Calculated properties

monoclinic ZrO$_2$, tungsten atom occupying a zirconium lattice site by DFT (r2SCAN) (remark: the spin is unsure; this charge state isn't settled) -> local magnetic moment on the W atom in charge state +1, within its PAW sphere 0.83 μ_B, local magnetic moment on the W atom in charge state -3, within its PAW sphere 0.74 μ_B
vanadium impurity at the (11-22)[1-100] symmetric tilt boundary in hexagonal close-packed ruthenium, areal solute density 1/0.95 nm⁻² by RPBE (remark: only its sign in r2SCAN was checked against measurements) -> Rice-Wang change in work of separation per solute atom, solute at its most stable site on either fracture surface (negative if embrittling) -0.31 eV
transition state of the gas-phase ligand exchange Ir(acac)(CO)2 + GeH4 → IrH(CO)2 + GeH3OC(CH3)(CHC(CH3)(O)), singlet path; acac: acetylacetonate by ωB97X-D3(BJ) -> imaginary frequency ν‡ (absolute value) 68 cm-1, r(Ir–Ge) for the extra bond linking the two reactants 2.95 angstrom, Mayer bond order of the extra iridium–germanium bond connecting the two reactant fragments 0.19, total Hirshfeld charge of the reactant 1 fragment -0.03 e
Pd$_2$Si (P-62m), germanium atom occupying a palladium lattice site, lowest-energy inequivalent site by RPBE on r2SCAN geometries (remark: not checked against measurements) -> Ge impurity formation energy, referenced to bulk Ge and bulk Pd 1.68 eV
Zn$_2$SnO$_4$ (P4$_1$22), arsenic at an interstitial site by DFT (r2SCAN) -> net atomic charge of As from Bader analysis, defect charge state +3 1.78 e, net atomic charge of As from Bader analysis, defect charge state +1 0.92 e
tetragonal (P42/nmc) HfO2 with Si on 3.12% of the cation sites and Ce on 3.12% of the cation sites, stress-free, one quasi-random Hf30SiCeO64 cell by r2SCAN+rVV10 (remark: the tetragonal cell is distorted, and is tetragonal only on average) -> effective coordination number of Si 4.0, average bond length l$_{av}$ of Si 1.663 angstrom, effective coordination number of Hf 6.6, average bond length l$_{av}$ of Hf 2.129 angstrom, effective coordination number of Ce 7.5, average bond length l$_{av}$ of Ce 2.300 angstrom
(10-10)-cut slab of B4 (wurtzite, P63mc) ZnO with 6 cationic layers and vacuum on both sides, 2×1 cell, bare, 1 Ga on Zn sites and 1 N on O sites per 34 Å² cell, dopants in the outermost cation layer by PBEsol on r2SCAN+rVV10 geometries (remark: not checked against measurements) -> solution energy (taking up β-Ga2O3 and NH3 and giving off wurtzite ZnO and H2O) 0.526 eV per Ga, change in vacuum-level discontinuity on dopant incorporation (surface near the dopants minus remote surface) -0.30 eV
a-InGaZnO (In:Ga:Zn = 1:4:1), O atom (neighbours Ga at 1.87 Å (which has 4 O), Ga at 1.91 Å (6 O), In at 2.02 Å (4 O)), defect-free, melt-quenched sample 6, broadened by 1 eV, energy scale aligned to the experimental peak of ZnO by LAK with a full core hole on r2SCAN geometries (remark: not checked against measurements; a learned potential made the glass) -> absolute height of the 1st of 4 peaks in the oxygen K-edge absorption spectrum 0.87 Mb, cross section at the 2nd of 4 maxima in the O K-edge NEXAFS 0.75 Mb, O K-edge XANES intensity at the top of peak 3 of 4 (as a cross section) 0.61 Mb, O K-edge NEXAFS peak height (absolute cross section, 4th of 4 peaks) 0.55 Mb
a-InGaZnO (In:Ga:Zn = 2:1:3), In atom (bonded to 5 O; to 6 O without the defect; 2.56 Å from the defect) at an O vacancy holding two H (charge +2; as one H on metal and a hydroxyl; the missing O was bonded to 3 In and 1 Zn; nearest metals In at 2.1 Å, In at 2.1 Å, Zn at 2.5 Å, In at 2.6 Å and Zn at 3.2 Å) by DFT (r2SCAN) (remark: not checked against measurements; a learned potential made the glass; without the cell's charged background, about 0.2 eV higher per unit of positive charge; with the core hole its sign may differ) -> In 1s BE shift (initial state only) vs. mean In BE of the defect-free film 0.71 eV, initial-state ΔBE(In 1s) vs. the same atom without the defect 0.62 eV
surface decomposition of PtO(cod)* to Pt(cod)* + O* on Pt(111), cod: 1,5-cyclooctadiene by harmonic transition-state theory on RPBE//rev-vdW-DF2 -> decadic logarithm of the forward rate coefficient in s⁻¹ at 200 °C 10.2, decadic logarithm of the forward rate coefficient in s⁻¹ at 300 °C 10.6, decadic logarithm of the forward rate coefficient in s⁻¹ at 400 °C 10.9, log10 of the site-normalized backward rate constant in s⁻¹ at unit coverages, 300 °C 6.5
O vacancy in the near-interface region of SiO$_2$ on polar-face Al$_{0.25}$Ga$_{0.75}$N, 1.1 Å into the amorphous SiO2 from interface 2, the N face, (000-1), of Al0.25Ga0.75N against SiO2, total charge 0, reaction: Si-Si + a free H atom → Si• + H-Si, or a bridge of H by HISS (remark: one path at one site in one model; not checked against measurements) -> initial-state total energy relative to the neutral site and atomic H in vacuum 0.01 eV, transition-state energy with respect to the separated neutral site and free H atom 0.92 eV, final-state energy relative to the neutral site and a free H atom -1.10 eV
gaseous TaH4, name: tantalum tetrahydride by binary-encounter-Bethe (BEB) theory on G0W0 levels//ωB97X-D3(BJ) (remark: not checked against measurements) -> maximum total EI cross section 7.71 Å², electron impact energy at maximum σ$_{ion}$ 60 eV
a rearranged form of hydroxylated tetragonal SrTiO3(001), SrO-ended, with OH that bridge two Sr and lattice OH, after adsorbing 3.3 HCl per nm², 1.21 nm² cell by r2SCAN+rVV10 (remark: a rebuilt layer, which a real surface needn't reach) -> mean Bader charge before modification of surface Sr bonded to 1 Cl of the added atoms 1.63 e, ⟨q$_{Bader}$⟩ after modification, surface Sr coordinated by 1 added Cl 1.62 e, ⟨d(Sr–O)⟩ of the intact back bonds before modification for surface Sr bonded to 1 of the added Cl atoms 2.614 angstrom, d$_{bb}$(Sr–O), mean over intact back bonds, after modification, surface Sr bonded to 1 added Cl 2.599 angstrom
Sc,H-codoped polar orthorhombic ZrO$_2$ (Pca2₁) with Sc on 6.25% of cation sites and H on 3.12% of anion sites, no applied stress, Zr$_{30}$Sc$_2$O$_{62}$H$_2$ quasirandom supercell (one configuration), homogeneous reversal via polar-spacer layer interchange by r2SCAN+rVV10 (remark: this method missed its lab check; another path to the same state is lower; real films switch at far lower fields) -> intrinsic switching field from the maximum slope of the energy path, forward 16.9 MV/cm, ideal coercive field from the steepest point of the switching energy profile, backward 13.9 MV/cm
R3m-phase InGaZnO$_4$ doped on the O site at S/(S + O) = 2.78 at.% (1.4×10²¹ S atoms/cm³), Ga, Zn in separate layers, ordered array of neutral dopants, site adjacent to 1 Ga and 3 Zn atoms, undoped-host r2SCAN cell, site point group Cs, SOC off by TASK on r2SCAN geometries (remark: not checked against measurements; another form is close in energy, and other methods may prefer it) -> change in VBM energy due to doping, with the host atom cores as reference 0.243 eV, band-unfolding weight of the VBM state 60 %, S-projected weight of the valence-band edge 21 %, change in CBM energy due to doping, with the host atom cores as reference 0.082 eV, unfolded spectral weight of the conduction band minimum 97 %, S contribution to the conduction band minimum 1.2 %
α-cristobalite SiO$_2$(101) with 4.9 Q³ silanols/nm², Cl atom (in Cl3H2NW; bonded to W; one of 3 alike) of the adsorbed product of the step O-WCl4* + NH3 → O-WCl3(NH2)* + HCl (earlier: WCl5 binds at O-H and loses Cl as HCl), 0.61 nm⁻² coverage by r2SCAN ΔSCF on r2SCAN+rVV10 geometries (remark: its lab check passed, but had no case like this; the product may have lower forms) -> Cl 2p3/2 core-level binding energy (CLBE, from the surface's pre-adsorption vacuum level, aligned to one measured peak) 204.36 eV
H-terminated Ge(111), reaction Ga(CH3)3(g) + H* → Ga(CH3)2* + CH4(g) (exchange with a surface group; the two bonds swap partners) at a surface Ge atom, 1.25 nm² supercell by transition-state theory on RPBE//r2SCAN+rVV10 (remark: not checked against measurements) -> lg(r/s⁻¹) per free surface site, gas → TS, 1 Torr, 300 °C -12.1, lg(r/s⁻¹) per free surface site, gas → TS, 1 Torr, 400 °C -10.2, lg(r/s⁻¹) per free surface site, gas → TS, 1 Torr, 500 °C -8.9
amorphous gallium zinc oxide with an atomic Ga:Zn ratio of 1:5, Zn atom (bonded to 4 O at 1.94 to 2.00 Å) (the highest in coupling of 3 such), pristine structure from quench run 7 by r2SCAN with semicore states (remark: such values missed their lab check; a learned potential made the glass) -> ⁶⁷Zn NMR quadrupolar coupling parameter C_Q 10.1 MHz
PF$_3$ adsorbed on the Al-terminated NiAl(100) surface by r2SCAN+rVV10//rev-vdW-DF2 (remark: the same calculation in rev-vdW-DF2 missed its lab check on binding energies) -> harmonic Gibbs free energy of adsorption at 10 Pa and 200 °C -1.35 eV, harmonic Gibbs free energy of adsorption at 10 Pa and 300 °C -1.11 eV, harmonic Gibbs free energy of adsorption at 10 Pa and 400 °C -0.87 eV
RuF adsorbed on Al/Ru-terminated RuAl(110) by rev-vdW-DF2 -> net charge of the adsorbed species by Bader analysis -0.79 e, ΔWF on adsorption, 1.01 nm² per adsorbate 0.70 eV, harmonic ν$_{max}$ of the adsorbate 603 cm-1
amorphous Ga-Zn oxide (Ga:Zn = 1:1), Ga atom (bonded to 4 O; 3.88 Å from the defect) at an O vacancy (charge 0; the missing O was bonded to 3 Ga; nearest metals Ga at 1.6 Å, Ga at 1.7 Å, Ga at 2.4 Å, Zn at 3.0 Å and Zn at 3.4 Å) by HSE06 on r2SCAN geometries (remark: such values missed their lab check; a learned potential made the glass) -> ⁷¹Ga C_Q 23.3 MHz
theta-Al$_2$O$_3$, complex of hydrogen at an interstitial site and a magnesium atom occupying an aluminum lattice site, charge +1, spin 1/2, on the Al site with 6 O at a mean 1.93 Å, about C1 symmetry, nucleus: Al with 6 O at 1.87 to 1.98 Å, 1.98 Å from the atom with the most spin by hybrid DFT (HSE06) (remark: HSE06, which gave the structure, may spread the hole too far; the isotropic part lacks core polarization) -> principal ²⁷Al hyperfine coupling of smallest magnitude -13.0 MHz, ²⁷Al principal hyperfine constant A$_{ii}$ (middle in magnitude) -16.0 MHz, largest-magnitude principal component of A(²⁷Al) -16.0 MHz
gaseous PCl2(OEt), name: dichloro(ethoxy)phosphine by binary-encounter-Bethe (BEB) theory on G0W0 levels//ωB97X-D3(BJ) (remark: not checked against measurements) -> total electron-impact ionization cross section at 100 eV 16.7 Å², total electron-impact ionization cross section at 200 eV 13.1 Å², total electron-impact ionization cross section at 500 eV 7.64 Å², total electron-impact ionization cross section at 1000 eV 4.61 Å²
amorphous indium gallium oxide with an atomic In:Ga ratio of 1:2, O atom (bonded to 1 In and 2 Ga; 3.18 Å from the defect) at an O vacancy holding one H (charge +1; as H on metal; the missing O was bonded to 2 In and 1 Ga; nearest metals Ga at 1.9 Å, In at 2.7 Å, Ga at 3.0 Å, Ga at 3.2 Å and In at 3.2 Å) by LAK on r2SCAN geometries (remark: such values missed their lab check; a learned potential made the glass) -> C_Q (e²qQ/h) of ¹⁷O 3.68 MHz